Simulation summary

Q: What does transition-state theory on HSE06-D3(BJ)//r²SCAN+rVV10 give for the reaction O-H* + MoCl5 → O-MoCl4* + HCl at a full inhibitor layer of methanesulfonic acid (bound by MeSO3H + OH* → CH3SO3* + H2O; 3.4 per nm²), less one molecule per cell, on OH-terminated amorphous SiO2 (4.1 OH nm⁻²) (1.45 nm² cell, gas at 10 Pa) (remark: not checked against measurements; an unconfirmed saddle; one patch of a glass that a learned potential made; the separated products may be too high; the slab has a lower form; with estimated vibrations)?
A: The log10 of the net rate per site in s⁻¹, ignoring competing reactions (250 °C) is -9.1, the log10 of the net rate per site in s⁻¹, ignoring competing reactions (400 °C) is -7.4 and the log10 of the net rate per site in s⁻¹, ignoring competing reactions (550 °C) is -6.2.